First-principles data

| Formula | Space group | Case | Functional | Remark | Result |
|---|---|---|---|---|---|
| an O vacancy near the interface of SiO2 on relaxed Si0.5Ge0.5(001) | - | 0.1 Å into the Si0.5Ge0.5 from interface 1, total charge 0, reaction: Si-Si + H2 → Si-H + H-Si | HSE06 + transition-state theory with a kT/h prefactor | one path at one site in one model; not checked against measurements | log10 of the zero-point-corrected reverse rate per second (at 125 °C) -8.2; log10 of the zero-point-corrected reverse rate per second (at 400 °C) 0.7 |
| corundum (Al$_2$O$_3$) | - | Te$_{O}$, N↑ − N↓ equivalent to 1 μB at q = +3 and 0 μB at q = +2, higher-lying local minimum at q = +3 | DFT-r2SCAN | one charge is never the lowest (negative U); such values missed their lab check | relaxation energy (charge +3, from the geometry of charge +2) 1.15 eV; Huang Rhys factor (charge +3, from the geometry of charge +2) 24; effective phonon energy (charge +3, along the +3/+2 configuration coordinate) 38 meV; relaxation energy (charge +2, from the geometry of charge +3) 1.32 eV; Huang Rhys factor (charge +2, from the geometry of charge +3) 27; effective phonon energy (charge +2, along the +3/+2 configuration coordinate) 40 meV |
| amorphous In-Ga mixed oxide with a molar In-to-Ga ratio of 3:1 | - | In atom (bonded to 6 O; 3.09 Å from the defect) at interstitial H (charge +1; as a hydroxyl; nearest metals Ga at 2.4 Å, In at 2.6 Å, In at 2.7 Å, In at 2.9 Å and In at 3.1 Å) | LAK on r²SCAN geometries | such values missed their lab check, which had only other elements; a learned potential made the glass | quadrupole coupling C_Q of ¹¹⁵In -162 MHz |
| amorphous mixed oxide of indium, gallium and zinc in the atomic proportions 5:1:6 | - | metal with a share of the trapped electrons at interstitial H (charge -1; with two electrons trapped on metals) | HSE06 on r²SCAN geometries | such values missed their lab check, which had only other elements; a learned potential made the glass; most sites may ionize in a larger cell; some sites aren't minima in HSE06; most sites include a lasting rearrangement of the glass; most sites are probably less stable than at charge +1 | size of the quadrupole coupling C_Q of ¹¹⁵In (mean over the 6 sites where it's bonded to 5 O) 294 MHz |
| amorphous mixed oxide of indium, gallium and zinc in the atomic proportions 2:1:3 | - | Zn atom (bonded to 4 O at 1.94 to 2.02 Å), pristine structure from quench run 5 | HSE06 on r²SCAN geometries | such values missed their lab check; a learned potential made the glass | quadrupole coupling C_Q of ⁶⁷Zn -20.1 MHz |
| GaN | - | F$_{i}$–Cd$_{Ga}$ center, lowest-energy configuration for each charge state | DD-r²SCAN | the spin is unsure; not checked against measurements | transition level above valence band (0/-1) 0.90 eV; pressure coefficient of the transition level's height above the valence band (0/-1) -17 meV/GPa; pressure coefficient of the transition level's depth below the conduction band (0/-1) 55 meV/GPa |
| bare Cu(111) | - | O atom (bonded to 3 Cu of the surface) of the adsorbed product of the step OH* → O* + H* (earlier: OH is adsorbed alone), coverage 1.14 per nm² | r²SCAN ΔSCF on r²SCAN+rVV10 geometries | not checked against measurements; the product may have lower forms | core-level O 1s binding-energy shift (relative to O bonded to 2 H in gaseous H2O, after adding the adsorbate-free surface's work function) -6.41 eV; initial-state part of the O 1s shift (relative to O bonded to 2 H in gaseous H2O, after adding the adsorbate-free surface's work function) 0.12 eV; final-state (screening) part of the O 1s shift (relative to O bonded to 2 H in gaseous H2O, after adding the adsorbate-free surface's work function) -6.53 eV |
| amorphous In-Ga-Zn oxide (In:Ga:Zn = 3:1:1) | - | O atom (bonded to 3 In and 1 Ga; 3.48 Å from the defect) at an O vacancy (charge 0; the missing O was bonded to 4 In; nearest metals In at 1.8 Å, In at 2.1 Å, In at 2.4 Å, In at 2.6 Å and In at 3.8 Å) | LAK on r²SCAN geometries | such values missed their lab check; a learned potential made the glass; the sign means little, as η is near 1 | quadrupole coupling C_Q of ¹⁷O 1.80 MHz |
| a-HfO$_2$/a-SiO$_2$ capacitor with TiN(001) top and bottom electrodes and an extra 1.7 O atoms per nm² | - | Ti atom (bonded to 5 N at 1.99 to 2.17 Å and 1 Cl at 2.69 Å; bonded to the added Cl; in the electrode's outer plane against the amorphous HfO2) at Cl on O's site (2.4 Å into the amorphous HfO2 from the electrode's outer plane) in a stack | r²SCAN ΔSCF | atoms' shifts narrowly missed their lab check; one small model of the interface; the stack has a lower, rebuilt form; includes a wider rearrangement of the stack | core-level Ti 2p binding-energy shift (relative to the same atom without the defect) -0.33 eV |
| amorphous In-Ga-Zn oxide (In:Ga:Zn = 1:4:1) | - | O atom (bonded to 2 In and 1 Ga at 1.87 to 2.16 Å), defect-free, quenched sample 6 | HSE06 on r²SCAN geometries | such values missed their lab check; a learned potential made the glass | quadrupole coupling C_Q of ¹⁷O 5.80 MHz |
| wurtzite ZnO co-doped with Na (4.17% of cation sites) and In (4.17% of cation sites) | - | zero external stress, single Zn$_{44}$Na$_2$In$_2$O$_{48}$ SQS cell, lowest-lying free (unconstrained) switching path found, 48-f.u. cell | DFT (LDA) | not checked against measurements | switching barrier 58.6 meV per formula unit |
| O-transfer step from adsorbed CH$_2$CHCH(CH$_2$)O to the Ir(100) surface, CH$_2$CHCH(CH$_2$)O* → CH$_2$CHCHCH$_2$* + O* | - | - | r²SCAN+rVV10//rev-vdW-DF2 | not checked against measurements | reaction energy (each species adsorbed separately) -0.58 eV |
| a-HfO$_2$, surface OH number density = 6.7 per nm² | - | etch step *Hf + *OH + HF(g) + HF(g) → *Hf-F + HF(g) + H2O(g) (HF turning OH into H2O, with a second HF as the proton's relay), 1.19 nm² slab cell | RPBE//r²SCAN+rVV10 | not checked against measurements; a better way to the gas may need less; one patch of a glass that a learned potential made | desorption energy of both gaseous products 0.83 eV |
| amorphous In-Ga mixed oxide with a molar In-to-Ga ratio of 1:2 | - | O atom (bonded to 2 In and 1 Ga; 2.84 Å from the defect) at an O vacancy holding two H (charge +2; as one H on metal and a hydroxyl; the missing O was bonded to 2 In and 1 Ga; nearest metals Ga at 1.9 Å, In at 2.3 Å, In at 2.4 Å, In at 3.4 Å and Ga at 3.5 Å) | HSE06 on r²SCAN geometries | such values missed their lab check; a learned potential made the glass; includes a lasting rearrangement of the glass | quadrupole coupling C_Q of ¹⁷O 5.72 MHz |
| Ru(0001), with a quarter layer of O in hcp hollows (2×2) | - | Cl atom (bonded to W, and to Ru of the surface; one of 2 alike) of intact adsorbed WCl5, coverage 0.99 per nm² | RPBE ΔSCF on r²SCAN+rVV10 geometries | not checked against measurements | core-level Cl 2p3/2 binding-energy shift (relative to Cl bonded to H in gaseous HCl, after adding the adsorbate-free surface's work function) -3.79 eV |
| GeTe | #160 | polar rhombohedral structure, [2$\bar{1}$$\bar{1}$3] uniaxial tension, remaining stresses fully relaxed | DFT-r2SCAN | - | stiffness of the softest long-wavelength acoustic wave (at 8.8% tensile strain) 2.8 GPa |